DFT results

With HSE, we obtain for a neutral C interstitial in Nb3Zn (Pm-3n) (32-atom cell) a N(E) within ~0.4 eV of EF of 0.794 states/eV per atom.
With GGA-PBEsol, we obtain for the neutral sulfur self-interstitial in Au4Tl2S3 (Pmmn) (relative to the pure elements, supercell of 36 atoms) a formation energy of 0.83 eV.
Calculations on lutetium-site tin in VLuO4 (C2/c) (substituted fraction x = 1/4) with GGA-PBEsol (remark: doubtful: it relaxed to a cell whose proportions differ from the given one's by over 8%) yield an energy of substitution of 6.54 eV.
Calculations on ordered In0.5Ga0.5S0.25Te0.75 (R3m) with r²SCAN yield a formation energy of -0.33 eV/atom.
Calculations on the (100) surface of Ti3GaC (P4/mbm) (11.6 Å film) with r²SCAN yield a mean distance to the closest neighbouring atom of 2.185 angstrom, a film thickness measured between the outermost atomic centers of 10.84 angstrom and a smallest interatomic separation of 1.947 angstrom.
With SevenNet-0 (machine-learned potential), we obtain for FeMnTi2 (P4/mmm) a K0 of 161 GPa.
Calculations on a neutral manganese-on-nickel antisite (next to 4 Fe, 4 Mn, 2 Ni and 2 Pd) in Ni5PdFe4Mn2 (P2/m) (relative to the pure elements, supercell of 24 atoms) with r²SCAN (remark: doubtful: it relaxed to a cell whose proportions differ from the given one's by over 8%) yield a formation energy of 0.69 eV.
With GGA-PBEsol, we obtain for ordered Rh2ZnSn0.5Si0.5 (P4/mmm) a N(E) within ~0.4 eV of EF of 0.320 states/eV per atom.
Calculations on gold-site lead in In2CuAuTe4 (I-42m) (substituted fraction x = 1/5) with MACE-MPA-0 (machine-learned potential) yield an energy of substitution of 0.55 eV.
Calculations on a neutral silicon-on-silver antisite in AgSrSi (I-4m2) (supercell of 30 atoms) with GGA-PBEsol yield a N(E) within ~0.4 eV of EF of 0.493 states/eV per atom.
Calculations on the (110) surface of YKFr2Br6 (Fm-3m) (8.2 Å thick layer) with HSE yield a calculated Eg (direct) of 5.081 eV.
Calculations on the (101) surface of CuSr2 (I4/mcm) (10.3 Å thick layer) with rev-vdW-DF2 (remark: doubtful: it includes the strain energy of another functional's geometry) yield a surface formation energy of 0.46 J m-2.
With GGA-PBEsol, we obtain for PbSn3In2Fe6 (Imm2) (remark: not the ground state) a net spin moment of 0.88 μ_B/atom.
With r²SCAN, we obtain for a neutral magnesium-on-scandium antisite (site 1 of 2) in MoSc2MgO6 (R3) (supercell of 40 atoms) a total spin moment per cell of 7 μ_B and a highest spin moment of any atom of 1.186 μ_B.
With SCAN, we obtain for Al5Cu (P-3m1) a N(E) within ~0.4 eV of EF of 0.381 states/eV per atom.
Calculations on a neutral vacancy on the indium sublattice in In2YBa (P4/mmm) (relative to the pure elements, supercell of 32 atoms) with HSE (remark: doubtful: it includes the strain energy of another functional's geometry) yield a formation energy of 1.32 eV.